Task: estimate the DFT (PBEsol) result for Au diffusion along the coincidence interface between Ir (111) and the O-terminated (0001) face of α-quartz SiO2 (13:4 lattice match, 13.9° rotation, strains of -0.4% and -0.4% in SiO2) (remark: the same calculation in r2SCAN missed its lab check; an idealized interface).
Answer: energy of the substitutional Au above the most stable state of Au there 0.00 eV, energy of the pair of substitutional Au and a vacancy on Ir sites above the most stable state of Au there 0.14 eV and energy of the Au interstitial or interstitialcy above the most stable state of Au there 1.26 eV

Task: estimate the RPBE result for bulk diffusion of Au in Cu (remark: the same calculation in r2SCAN missed its lab check).
Answer: energy of the substitutional Au above the most stable state of Au there 0.00 eV and energy of the pair of substitutional Au and a vacancy on Cu sites above the most stable state of Au there 0.87 eV

Q: What does DFT (PBEsol) give for Au diffusion along the coincidence interface of Rh(111) with O-terminated α-quartz SiO2(0001) (matched at 13:4 surface cells, rotated by 13.9°, SiO2 strained by -1.5% and -1.5%) (remark: the same calculation in r2SCAN missed its lab check; an idealized interface)?
A: The energy of the substitutional Au above the most stable state of Au there is 0.00 eV, the energy of the pair of substitutional Au and a vacancy on Rh sites above the most stable state of Au there is 0.33 eV and the energy of the Au interstitial or interstitialcy above the most stable state of Au there is 1.37 eV.